DFT results

crystal  space group  method  result
Rb2VBrCl6  C2  r2SCAN+rVV10  electron effective mass mn* (density of states) 7.6 m_0; conduction band effective density of states Nc at room temperature 5.3e+20 cm⁻³; energy separation to the next conduction band of the same spin 0.17 eV; hole effective mass 46 m_0; hole DOS mass mdh 14 m_0; effective density of states in the valence band at room temperature 1.3e+21 cm⁻³
TiTaCo  Fmmm  r2SCAN  bulk modulus B0 185 GPa
Na₇U₅Si₄O₂₄  P-1  r2SCAN+U  spontaneous magnetization 0.021 T
KSrBr₃  R-3  r2SCAN+rVV10  K 3p electron count per atom (filled states) 6.0; centre of gravity of the occupied K 3p states with respect to the top of the valence band -11.41 eV; Br 4p electron count per atom (filled states) 5.8; centre of gravity of the occupied Br 4p states with respect to the top of the valence band -0.67 eV
CaCuGe₃  C2/m  r2SCAN  enthalpy of formation -0.31 eV/atom
K₂TlNbO₄  Fmm2  r2SCAN  ΔE(VB1–VB2) 0.88 eV
YRh2Bi2  Pmmn  r2SCAN  bare intraband plasma frequency ħω_p 3.70 eV; minimum unscreened plasma energy over polarizations 2.33 eV; ħω of the lowest plasmon 13.64 eV; total solar absorptance of an opaque surface 45 %; luminous transmittance T_lum for a 10 nm thin film 25 %; width of the hyperbolic region 0.00 eV
GdPtSbO₆  P312  r2SCAN  magnetization M 0.78 μB/atom
Ta11W  Cmmm  r2SCAN  density of states at the Fermi level 1.15 per eV per atom
Ba2ZnSi  P21/m  r2SCAN  bare intraband plasma frequency ħω_p 1.13 eV; minimum unscreened plasma energy over polarizations 0.96 eV; ħω of the lowest plasmon 9.65 eV; total solar absorptance of an opaque surface 57 %; luminous transmittance T_lum for a 10 nm thin film 37 %; width of the hyperbolic region 0.00 eV
Na₃Ce₂AcS₆  C2/m  HSE06  theoretical smallest direct gap 3.06 eV
Na3Sc3ZrS8  R-3m  r2SCAN  electron effective mass mn* (density of states) 0.98 m_0; conduction band effective density of states Nc at room temperature 2.4e+19 cm⁻³; splitting between the lowest and second-lowest conduction bands 0.05 eV; hole effective mass 0.71 m_0; hole DOS mass mdh 1.9 m_0; effective density of states in the valence band at room temperature 6.5e+19 cm⁻³
TiZn₅  Immm  r2SCAN  magnetization M 0.00 μB/atom
LaCeAsO₂  I4mm  r2SCAN shifted to the HSE06 gap  theoretical blueshift of the absorption onset from the bandgap 0.02 eV; absorption threshold for vertical transitions at α = 10 μm⁻¹ 0.74 eV; α_dir(589 nm) 44 per μm; ideal solar conversion efficiency of a 0.5 micron thick PV cell without phonon-assisted absorption 16.2 %
Mo2Ir2PtB5  Imm2  r2SCAN  ε2^inter(3 eV) 18; ε2^inter(5 eV) 12
Ni₂ZnAs  P2₁/c  r2SCAN  size of the As NMR quadrupolar coupling CQ 64.4 MHz; maximum arsenic nuclear quadrupole resonance (NQR) frequency 35.9 MHz
Ba₅SrZn₄  P4/mmm  r2SCAN  R at λ = 450 nm 63 %; R at λ = 550 nm 58 %; R at λ = 633 nm 59 %; R at λ = 650 nm 59 %
YCuZn  C2/m  r2SCAN  Y 4d PDOS at EF (states/eV/Y atom) 0.93; Cu 3d PDOS at EF (states/eV/Cu atom) 0.080; Zn 3d PDOS at EF (states/eV/Zn atom) 0.009
NaCuCrCl6  C2  r2SCAN+U  electron effective mass 23.00 m_0
DyCuSn  P6₃mc  r2SCAN  G 59.0 GPa; E 144 GPa; Poisson ratio (ν) 0.22; density 8.96 g/cc; bulk modulus 84.9 GPa; A^U 0.16
BaZn₂Sn₂  P4/nmm  r2SCAN  mean interband ε″ (800–2500 nm) 16
Cu₂Al  Cmcm  r2SCAN  Cu 3d electron count per atom (filled states) 9.7; occupied Cu 3d band center relative to the Fermi level -3.69 eV; Al 3p electron count per atom (filled states) 2.7; occupied Al 3p band center relative to the Fermi level -4.25 eV
Co₂MnTe₆  C2/m  r2SCAN+rVV10  principal component of the electric field gradient at the cobalt site 1.11 ×10²¹ V/m²; EFG asymmetry parameter η at the Co site 0.62; size of the Co NMR quadrupolar coupling CQ 11.3 MHz; maximum cobalt nuclear quadrupole resonance (NQR) frequency 2.32 MHz; principal component of the electric field gradient at the manganese site 1.06 ×10²¹ V/m²; EFG asymmetry parameter η at the Mn site 0.75
LaYBr₆  C2/m  r2SCAN+rVV10  m*h (2° off [10−1]) 1.8 m_0; hole effective mass along b 4.1 m_0; m*h (2° off [101]) 4.3 m_0